compound  space group  case  method  remark  magnetic moment [μ_B/atom]  measured
Co3BAsO7  Cm  -  r²SCAN  -  0.0  -
Sr2ZrRuO6 (strontium zirconium ruthenium oxide)  I4/m  uniaxial strain ε = +1.5% along [100]  LDA  -  0.2  -
MoReTe4 (molybdenum rhenium telluride)  P-6m2  at a pressure of 1.5 GPa  PBE  -  0.1  -
double perovskite La2CrFeO6  R-3  uniaxial strain ε = +3% along [1-100]  r²SCAN  -  0.2  -
intermetallic Co2AgCu3  Pm  -  r²SCAN  -  0.6  -
WCrO6 (tungsten chromium oxide)  P4/mmm  -  PBE  -  0.0  -
BaSrMn2O6 (barium strontium manganese oxide)  P-6m2  AFM stacking of FM (0001) layers  MS2  -  0.0  -
Mn2CoSn3O9  C2/c  -  PBE+U  -  0.0  -
YBaCuFeO5  P4mm  -1.5% uniaxial strain along [001]  revPBE  -  0.5  -
Fe2AsBr  P-6m2  -  rev-vdW-DF2  -  0.9  -
Ta3Zr2CrN6 (tantalum zirconium chromium nitride)  P3m1  -  PBEsol  -  0.2  -
CrPdOSe  Cm  -  LAK  -  0.0  -
intermetallic Fe2Pt3Co3  P4mm  (001) in-plane biaxial strain of +2.4%  LDA  -  1.4  -
VAsBr  Cmmm  at 3 GPa  PBEsol  -  0.0  -
CoNiC2 (cobalt nickel carbide)  P4/mmm  fixed CoNiB2 cell  PBE  -  0.2  -
GdYV2O8 (gadolinium yttrium vanadium oxide)  I-4m2  -  PBE  -  0.6  -
Cr3MnS4 (chromium manganese sulfide)  P2/m  -  r²SCAN  not the ground state  1.6  -
Ta2CrC3 (tantalum chromium carbide)  Immm  +2% biaxial (001) strain at constant perpendicular cell length  PBE  -  0.4  -
CaV2GeO6  Cc  -  r²SCAN  -  0.4  -
Co4Ga2O7 (cobalt gallium oxide)  P6_3/mmc  -  PBE+U  -  0.0  -
MoVS2Se2  P-6m2  +1.5% biaxial (0001) strain at constant perpendicular cell length  LDA  -  0.1  -
Fe2Ni  I4/mmm  -  PW91  -  2.0  -
MnFe5Co  Cm  +0.5% biaxial strain in the (100) plane  PBE  -  2.1  -
VWS2Se2  P3m1  fixed TaWS2Se2 cell  r2SCAN+rVV10  -  0.2  -
MnSe2  Fd-3m  -  PBE  -  1.0  MnSe2 (P-3m1): saturation moment per atom = 1.3 μB (monolayer, film, approximate, MBE-grown on GaSe-seeded GaAs)
Nb4V2As5  Ibam  -  PBE  -  0.0  -
FeCl3 (iron chloride)  Pm-3m  -  PBEsol  -  0.0  -
FeCoB2  P21/m  -1% biaxial strain in the (100) plane  PBEsol  -  0.2  -
intermetallic Co3NiCu  R3m  uniaxial strain ε = -0.8% along [0001]  PBEsol  -  1.1  -
AuCrS2  R-3m  -  PBE  not the ground state  0.7  -
intermetallic Co6Pd14Bi7  R-3  -  PBE  -  0.4  -
FePdAs (iron palladium arsenide)  P-62m  -  PBE  not the ground state  0.9  -